clean AlSb(110) surface, neutral Mg atom on Al's site, periodic surface cell, 1.61 nm²; r²SCAN+rVV10; Bader atomic charge of Mg in layer 1 1.49 e; Bader charge of Mg in the second atomic layer 1.54 e; Bader atomic charge of Mg in layer 3 1.54 e; Bader charge of Mg in layer 4 1.54 e; sixth-layer Mg Bader charge 1.54 e